Simulation summary

## HN(CH3)2 adsorbed on N-terminated ε-TaN(10-11)
rev-vdW-DF2 results
adsorption zero-point energy difference, adsorbed minus free state: 0.08 eV
Bader net charge Q_ads: 0.04 e
ΔΦ (after minus before adsorption) at one adsorbate per 1.12 nm²: -0.87 eV
ω_max of the adsorbate (harmonic): 3263 cm^-1